Simulation summary

crystal	symmetry	system	theory	remark	result
titanium niobium oxide (TiNbO4)	Cmmm, orthorhombic	-	PBEsol	-	DOS within ~0.2 eV of EF 0.566 states/eV per atom
Hf-Zr compound HfZr	P-6m2, hexagonal	(11-20) facet, t_film = 4.8 Å	PBE	-	DOS within ~0.2 eV of EF 1.312 states/eV per atom
Au	Im-3m, cubic	-	PBE	doubtful	DOS within ~0.2 eV of EF 0.229 states/eV per atom
RuCoGeSi(100) surface	P21, monoclinic	t_film = 9.3 Å	PBEsol	-	DOS within ~0.2 eV of EF 0.593 states/eV per atom; maximum site-projected spin moment 0.002 μB
silver antimonide (Ag3Sb)	Pmmn, orthorhombic	-	optB88-vdW	-	DOS within ~0.2 eV of EF 0.257 states/eV per atom
fluorite-type NiSi2(111) surface	-	t_film = 15.6 Å	PBE	-	DOS within ~0.2 eV of EF 0.316 states/eV per atom
orthorhombic PdSi(010) surface	-	t_film = 6.9 Å	PBEsol	-	DOS within ~0.2 eV of EF 0.367 states/eV per atom
Nb2CS2	R-3m, rhombohedral	freestanding sheet, thickness 1 layer	optB88-vdW	-	DOS within ~0.2 eV of EF 0.294 states/eV per atom
nickel germanide (Ni2Ge)	Pnma, orthorhombic	(010) facet, t_film = 5.7 Å	LDA	-	DOS within ~0.2 eV of EF 0.655 states/eV per atom
TaNb3N4	Imm2	(100) surface, 5.9 Å film	r2SCAN	-	DOS within ~0.2 eV of EF 0.599 states/eV per atom
W-Ni compound W3Ni	Pm-3m, cubic	(111) facet, t_film = 4.5 Å	optB88-vdW	-	DOS within ~0.2 eV of EF 1.119 states/eV per atom
Cu-Al compound Cu3Al2	C2/m, monoclinic	(001) facet, t_film = 12.7 Å	PBEsol	-	DOS within ~0.2 eV of EF 0.300 states/eV per atom
aluminum antimonide (AlSb)	R-3m, rhombohedral	-	optB88-vdW	-	DOS within ~0.2 eV of EF 0.462 states/eV per atom; average vF 10.32 10⁵ m/s
rock-salt VC(001) surface	-	t_film = 8.3 Å	PBEsol	-	DOS within ~0.2 eV of EF 0.602 states/eV per atom
Ag-Cu-Pd-Sn compound AgCuPdSn	Pmn21, orthorhombic	(100) facet, t_film = 9.0 Å	PBEsol	-	DOS within ~0.2 eV of EF 0.384 states/eV per atom
Y2BNBr2	Cm, monoclinic	-	PBE+D3(BJ)	-	DOS within ~0.2 eV of EF 0.336 states/eV per atom
Pt-Ga compound PtGa4	Ccce, orthorhombic	(110) facet, t_film = 5.0 Å	r2SCAN	doubtful	DOS within ~0.2 eV of EF 0.353 states/eV per atom
C11b Ti2Pd(110) surface	-	t_film = 6.6 Å	PBE	-	DOS within ~0.2 eV of EF 1.766 states/eV per atom
strontium nickel arsenide (SrNi2As2)	I4/mmm, tetragonal	(101) facet, t_film = 7.7 Å	PBE	-	DOS within ~0.2 eV of EF 0.552 states/eV per atom
tantalum niobium carbide (Ta2NbC3)	C2/m, monoclinic	(100) facet, t_film = 20.0 Å	PBEsol	-	DOS within ~0.2 eV of EF 0.281 states/eV per atom
Si5C2Ge3(100) surface	Imm2, orthorhombic	t_film = 7.0 Å	LDA	-	DOS within ~0.2 eV of EF 0.156 states/eV per atom
Ru-Ni-Al compound RuNiAl2	P4/mmm, tetragonal	(110) facet, t_film = 8.4 Å	LDA	-	DOS within ~0.2 eV of EF 0.541 states/eV per atom
Ni-Cu compound NiCu2	-	(111)-oriented film, roughly 13 Å in thickness, outermost Cu sites occupied by V	PBE	-	DOS within ~0.2 eV of EF 0.809 states/eV per atom; spin polarisation near the Fermi level 41.92 %; maximum site-projected spin moment 1.815 μB
tungsten iridium oxide (WIrO4)	Cmmm, orthorhombic	(010) facet, t_film = 6.7 Å	PBEsol	-	DOS within ~0.2 eV of EF 0.803 states/eV per atom